crystal & space group & functional & result \\
\hline
SrPt4Ag & F-43m, no. 216 & optB88-vdW & volume 19.0 Å3/atom \\
IrRuCu2Al4 & P3m1, no. 156 & PET-OMat-S (machine-learned potential) & lowest ω_opt(Γ) (< 0 if imaginary) 65.12 cm^-1 \\